Calculated properties

According to one-shot HSE06 on r²SCAN+rVV10 orbitals and geometries, a free-standing (011) film of 8 cation layers cut from monoclinic (P21/c) ZrO2 (with 2 × (O replaced by 2 F) on each face per 38 Å² cell) (remark: not checked against measurements; the k-mesh can miss a band edge) has an ionisation energy (mean of both faces) of 10.35 eV, an electron affinity (mean of both faces) of 4.87 eV and a calculated band gap (counting any surface states) of 5.49 eV.

At the one-shot HSE06 on r²SCAN+rVV10 orbitals and geometries level, an m-Hf0.5Zr0.5O2 (-111) slab in vacuum (P21/c, 5 cation layers) (Hf and Zr in alternate planes, in-plane lattice relaxed, with areas as cut, bare) (remark: not checked against measurements; the k-mesh can miss a band edge) shows an ionisation energy (mean of both faces) of 7.64 eV, an electron affinity (mean of both faces) of 2.48 eV and a calculated band gap (counting any surface states) of 5.16 eV.

At the r²SCAN+rVV10 level, a freestanding (011)-oriented HfO2 thin film 8 cation layers thick, cut from the ferroelectric orthorhombic Pca2_1 phase (polar axis c, with 1 × (O added as a peroxide) on each face per 37 Å² cell) (remark: not checked against measurements; it may have no barrier to the lower form; only metastable; the k-mesh can miss a band edge) shows an ionisation energy (polarization's positive face) of 5.45 eV, an ionisation energy (polarization's negative face) of 6.64 eV, an electron affinity (polarization's positive face) of 2.19 eV, an electron affinity (polarization's negative face) of 3.39 eV and a calculated band gap (counting any surface states) of 3.25 eV.